Task: estimate the rev-vdW-DF2 result for Hg substituting for Ag in Mg4PdAg2 [R-3m] (1 in 8).
Answer: near-Fermi-level density of states (DOS, window half-width ≈ 0.4 eV) 0.305 states/eV per atom

Task: estimate the HSE06 result for a Li-on-Pd substitution in Pd-Zn compound PdZn<sub>7</sub> [Fm-3m, No. 225] (1 in 4).
Answer: near-Fermi-level density of states (DOS, window half-width ≈ 0.4 eV) 0.255 states/eV per atom

Task: estimate the PBEsol result for a F-on-O substitution (next to 1 Rh) in barium calcium rhodium oxide Ba<sub>3</sub>CaRh<sub>2</sub>O<sub>9</sub> [P-3m1, No. 164] (1 in 18).
Answer: near-Fermi-level density of states (DOS, window half-width ≈ 0.4 eV) 0.482 states/eV per atom, spin polarization near the Fermi level -29.86 %, net spin magnetic moment per cell 6.952 Bohr magnetons and max. atomic spin moment m<sub>s</sub> 0.883 Bohr magnetons

Task: estimate the r2SCAN result for the lanthanum lead carbide La<sub>5</sub>Pb<sub>3</sub>C [P6<sub>3</sub>/mcm, No. 193].
Answer: near-Fermi-level density of states (DOS, window half-width ≈ 0.4 eV) 0.727 states/eV per atom

Q: What does HSE06 give for the neutral C interstitial in Ag-Cu compound AgCu<sub>7</sub> [Cmmm, No. 65] (32-atom cell)?
A: The near-Fermi-level density of states (DOS, window half-width ≈ 0.4 eV) is 0.229 states/eV per atom.

Q: What does PBEsol give for a Ta-on-Mo substitution in hafnium zirconium molybdenum carbide HfZr<sub>2</sub>MoC<sub>4</sub> [R3m, No. 160] (1 in 4)?
A: The near-Fermi-level density of states (DOS, window half-width ≈ 0.4 eV) is 0.260 states/eV per atom.

Q: What does HSE06 give for a neutral Mg antisite on the Sn site (site 1 of 2) in magnesium tin mercury selenide MgSn<sub>2</sub>HgSe<sub>4</sub> [P2/m, No. 10] (32-atom cell)?
A: The near-Fermi-level density of states (DOS, window half-width ≈ 0.4 eV) is 0.129 states/eV per atom.

Task: estimate the HSEsol result for the Ta-Ir-Al-Pb compound Ta<sub>4</sub>Ir<sub>4</sub>Al<sub>7</sub>Pb [I4/mmm, No. 139] (middle pair).
Answer: near-Fermi-level density of states (DOS, window half-width ≈ 0.4 eV) 0.256 states/eV per atom